First-principles data

HfTi4N5 (I4/m, tetragonal), (001) surface, 4.3 Å film by DFT-r2SCAN -> density of states within about 0.2 eV of the Fermi level 0.484 states/eV per atom
CuAl3 (P4/mmm, tetragonal), (110) surface, 9.8 Å film by DFT-PBEsol (remark: doubtful: the k-mesh, or the interpolation on it, may be too coarse) -> density of states within about 0.2 eV of the Fermi level 0.412 states/eV per atom
Co2Pd (P-3m1, trigonal) by DFT-PBE -> density of states within about 0.2 eV of the Fermi level 0.882 states/eV per atom, mean Fermi velocity 3.668 10⁵ m/s, spin polarisation near the Fermi level -62.49 %, largest spin moment on one atom 1.888 μB
Cr2CO (P-6m2, hexagonal), (11-20) surface, 6.8 Å film by DFT-PBE (remark: doubtful) -> density of states within about 0.2 eV of the Fermi level 0.937 states/eV per atom